Simulation summary

With PBEsol0, we obtain for Sb at the Te position (Sb(Te)) (site 4 of 5) in ordered W0.5Mo0.5Te1.25S0.25Se0.5 (No. 8) (substitution level 1/10) (remark: doubtful) a total magnetization of the cell of 0.500 μB and a largest single-site spin moment (m_max) of 0.117 μB.

With DFT-PBE, we obtain for CrWMoO9 (P2/m) (remark: doubtful: the cell and its end members may not have kept one structure) an excess enthalpy over a mechanical mixture of Cmmm W2MoO9 and Cmmm Cr2MoO9 of 16.79 meV/atom.

Calculations on GeSiO4 (I41md) with CHGNet 0.3.0 (machine-learned potential) yield an atomic volume of 9 A^3/atom.

Calculations on the (110) face of MnSb4 (No. 12) (7.9-Å-thick slab) with RPBE yield a vacuum work function of 4.3 eV.